* SrInAlS4 (space group Cmcm): r2SCAN+rVV10 electron m* (∥ c) 0.19 m₀, conduction-band effective mass along b 0.42 m₀, a-axis electron effective mass 0.50 m₀
* zinc indium telluride (ZnIn₂Te₄) (space group P4̄2m): r2SCAN+rVV10 effective mass of electrons in the (001) plane 0.24 m₀, electron m* (∥ c) 0.22 m₀
* gamma-Ca2SiO4 (space group Pnma): r2SCAN conduction-band effective mass along b 0.57 m₀, a-axis electron effective mass 0.57 m₀, electron m* (∥ c) 0.68 m₀
* LiSiBO₄ (space group I4̄): r2SCAN effective mass of electrons in the (001) plane 0.58 m₀, electron m* (∥ c) 0.57 m₀
* Cs₂ReI₅Br (space group I4mm): r2SCAN+rVV10 effective mass of electrons in the (001) plane 2.0 m₀, electron m* (∥ c) 1.0 m₀
* C₂₈H₁₄Cl₂N₄ (space group P1̄): r2SCAN+rVV10 a-axis electron effective mass 0.38 m₀, effective mass of electrons at an angle of 3° to the crystallographic b axis 4.6 m₀
* KAu(SeO₄)₂ (space group C2/m): r2SCAN conduction-band effective mass along b 0.68 m₀, electron effective mass at 11° from the normal to the bc plane 8.6 m₀
* PdSeS (space group P2₁2₁2₁): r2SCAN+rVV10 conduction-band effective mass along b 0.32 m₀, a-axis electron effective mass 0.43 m₀, electron m* (∥ c) 0.99 m₀
* Ca₂SnO₂Se₂ (space group C2/m): r2SCAN conduction-band effective mass along b 0.73 m₀, electron effective mass at 2° from the c axis 1.5 m₀, electron effective mass at 2° from the normal to the bc plane 2.8 m₀
* Lu₄O₄Se₃ (space group Amm2): r2SCAN a-axis electron effective mass 0.070 m₀, conduction-band effective mass along b 1.7 m₀, electron m* (∥ c) 6.3 m₀
* ThCu2P2 (space group P-3m1): r2SCAN effective mass of electrons in the (001) plane 0.45 m₀, electron m* (∥ c) 0.17 m₀
* manganese metagermanate (MnGeO₃) (space group C2/c): r2SCAN+U conduction-band effective mass at 2° from the normal to the (001) plane 0.34 m₀, electron m* at 2° relative to the a axis 0.38 m₀, conduction-band effective mass along b 0.40 m₀